Simulation summary

crystal & symmetry & system & functional & remark & result \\
\hline
wurtzite AlN & P63mc & Ru on Al's site, net spin 2 μB at charge -1 and 3 μB at charge -2 & DFT-HSE06 & the spin is unsure; a lower electronic state was found; such values missed their lab check & reorganization energy in charge state -1, from the optimized geometry of charge state -2 1.05 eV; S (q = -1, from the q = -2 geometry) 50; effective vibrational quantum ħΩ at charge -1 along the generalized coordinate Q between charge states -1 and -2 17 meV; reorganization energy in charge state -2, from the optimized geometry of charge state -1 1.08 eV; S (q = -2, from the q = -1 geometry) 49; effective vibrational quantum ħΩ at charge -2 along the generalized coordinate Q between charge states -1 and -2 19 meV \\
Ru (0001), bare & - & reaction HfCp(OMe)3 → C8H13HfO3* + H* (by C-H scission; HfCp(OMe)3 = (cyclopentadienyl)trimethoxohafnium), 1.01 nm² cell & r²SCAN+rVV10 & crowded by its periodic images & Bader charge on the reacting Ru atom in the transition state 0.07 e; Bader charge on the reacting C atom in the transition state -0.27 e; Bader charge on the reacting H atom in the transition state -0.01 e \\
4H-silicon carbide & - & Cr replacing C (CrC), 4H polytype, quasi-cubic (k) C site, charge +1, 3 unpaired electrons, Cr relaxed off the site, like an interstitial beside a vacancy, no free-carrier scattering, 1e20 defects/cm³, 300 K, relaxation-time approximation & HSE06 (partly with r²SCAN force constants) + T-matrix and Boltzmann transport & the same calculation in r2SCAN missed its lab check on dopants that give free carriers; the defect's scattering is probably a little low; leaves out scattering by the defect's spin or reorientation; from a small supercell, whose images affect the defect strongly & phonon frequency at 50% cumulative lattice thermal conductivity 2.3 THz; phonon mean free path Λ corresponding to a normalized cumulative thermal conductivity of 50% 2200 nm \\
amorphous InGaZnO4 (cooled at 3 K/ps) & - & Zn atom (neighbours O at 1.89, 1.93, 2.09 and 2.23 Å; nearest metal Zn at 2.91 Å; 2.14 Å from the defect) at an O vacancy (charge +2; the missing O was bonded to 1 In, 1 Ga and 2 Zn; nearest metals Zn at 2.1 Å, Zn at 2.2 Å, Ga at 2.2 Å, In at 2.3 Å and Ga at 2.9 Å) & HSE06 ΔSCF on r²SCAN geometries & not checked against measurements; a learned potential made the glass; without the cell's charged background, about 0.2 eV higher per unit of positive charge & Zn 2p core-level shift (CLS) from the mean Zn binding energy in the pristine film 0.46 eV \\